Computed values

Formula & System & Method & Remark & Result \\
\hline
bixbyite Y$_{2}$O$_{3}$ & Co-on-Y substitution (Co$_{Y}$), 6-coordinate Y site, mean Y–O bond length 2.28 Å, spin-only moments 4 μB (charge 0) and 3 μB (charge -1) & HSE06 + one-dimensional multiphonon theory & the carrier changes its orbital on the way; a real capture probably passes through an excited state; the host also self-traps holes; from an extrapolated curve; near or past the s-wave limit, so it only shows fast capture; such values missed their lab check badly, and real capture can be far faster & direct MPE hole capture cross section at 300 K (initial charge -1) 1.2e-14 cm²; direct MPE hole capture cross section at 150 K (initial charge -1) 9.4e-15 cm²; direct MPE hole capture cross section at 450 K (initial charge -1) 2e-14 cm²; hole trapping coefficient at 300 K via direct multiphonon emission, trap charge state -1 prior to capture 8.2e-08 cm³/s; E$_{a}$ of the hole-capture cross-section σ$_{p}$(T) around 300 K (initial charge state q = -1) 0.03 eV \\
(110) surface of CuCl & reaction Cu(OiPr)* → Cu vacancy + Cu(OiPr)(g) at a top Cu atom (originally bonded to 3 Cl), simulation cell with a 1.60 nm² cross-section parallel to the surface & ωB97M-V//r2SCAN+rVV10 & not checked against measurements; the whole slab distorted, so it may not be the real surface & desorption energy of the volatile etch product 3.36 eV \\
CHC adsorbed on Ir(111) precovered with 3.9 C per nm² & 1.03 nm² cell & rev-vdW-DF2 & this method missed its lab check on clean surfaces; the layer rearranges into a higher form than its reference, and a lower one may exist; the search may have missed a lower arrangement of the layer & ΔE$_{form}$ (ref. CH$_{4}$(g) and H$_{2}$(g)) 3.20 eV; change in adsorption energy relative to the clean surface (positive = weaker binding) 0.69 eV \\
polar orthorhombic (Pca21) Hf0.5Zr0.5O2 with Sr on 3.12% of the cation sites and compensating vacancies on 1.56% of the O sites & clamped to the polar phase's (111) plane at +3% biaxial strain, in its own lowest orientation, one quasi-random Zr16Hf15SrO63 cell & HSE06 on r2SCAN+rVV10 geometries & not checked against measurements & ΔE vs. polar Pca21 film 0.0 meV per formula unit \\
amorphous In-Ga-Zn-O (In:Ga:Zn = 3:2:1) & O atom (bonded to 3 In; 2.05 Å from the defect) at interstitial H (charge +1; as a hydroxyl; nearest metals Zn at 2.3 Å, In at 2.4 Å, In at 2.6 Å, In at 2.7 Å and In at 3.5 Å) & LAK on r2SCAN geometries & such values missed their lab check; a learned potential made the glass & electric quadrupole coupling constant C_Q of the O-17 nucleus 4.32 MHz \\
gas-phase dissociative ionization e⁻ + SiCl3(NMe2) → SiCl3 + NMe2⁺ (rearranged) + 2 e⁻ & - & CCSD(T)//ωB97X-D3(BJ) & not checked against measurements & thermodynamic threshold energy at 0 K 9.99 eV \\
S-substituted amorphous Al$_{2}$O$_{3}$ (14.4 O/nm² replaced, initially bare surface) & simulation cell with a 1.11 nm² cross-section parallel to the surface & r2SCAN+rVV10 & a rebuilt layer, which a real surface needn't reach; one patch of a glass that a learned potential made; the slab may be too thin & mean QTAIM (Bader) atomic charge in the starting surface, surface Al subsequently bonded to 1 added S 2.59 e; avg. Bader partial charge, surface Al carrying 1 added S, after modification 2.55 e; starting mean length of the surviving Al–O back bonds at surface Al to which 1 added S will be bonded 1.835 Å; average backbond length to O after the modification for surface Al bound to 1 of the added S (intact backbonds only) 1.847 Å \\
amorphous In-Ga-Zn-O (In:Ga:Zn = 5:1:6) & Zn atom (bonded to 4 O at 1.91 to 2.13 Å), melt-quench model no. 6, without defects & r2SCAN meta-GGA & such values missed their lab check; a learned potential made the glass & ⁶⁷Zn quadrupolar coupling constant C_Q 36.7 MHz; EFG tensor asymmetry 0.48 \\